* polar Pca2₁ ZrO₂ with cation-site fractions of 3.12% Mg and 6.25% Ta, cell and ions relaxed to zero stress, single Zr₂₉Ta₂MgO₆₄ SQS cell, single-domain state, 1 along the long axis, 3 along P measured from the fluorite phase: DFT-LDA (remark: not checked against measurements) elastic modulus C11 394 GPa, elastic modulus C22 388 GPa, elastic modulus C33 370 GPa, elastic modulus C23 130 GPa, elastic modulus C13 123 GPa, elastic modulus C12 160 GPa
* amorphous In-Ga-O with In:Ga = 2:1, In atom (bonded to 6 O at 2.09 to 2.49 Å), quenched sample no. 1, free of defects: r2SCAN with semicore states (remark: such values missed their lab check, which had only other elements; a learned potential made the glass) nuclear quadrupole interaction constant C_Q(¹¹⁵In) 247 MHz
* C₂H₄(a) → 2 CH₂(a) over W(110): harmonic transition-state theory on rev-vdW-DF2 (remark: this method missed its lab check on barriers) log10 of the forward rate constant in s⁻¹ at 200 °C 5.3, log10 of the forward rate constant in s⁻¹ at 300 °C 6.7, log10 of the forward rate constant in s⁻¹ at 400 °C 7.7, base-10 logarithm of the per-site reverse rate constant in s⁻¹ at 300 °C and unit coverages 1.7, log10 of the fraction of gas-phase collisions with the surface that lead to reaction at 300 °C 0.0
* W adatom on a free-standing 1T-HfSe₂ monolayer with a nearest-neighbour Se divacancy across the layer, one vacancy in the top and one in the bottom face, at its adsorption site: r2SCAN+rVV10 W Bader charge -0.24 e, m_Hirshfeld(W) 0.00 μ_B, net spin moment 0 μ_B, distance of closest approach between W and Hf atoms 2.58 Å, distance of closest approach between W and Se atoms 2.63 Å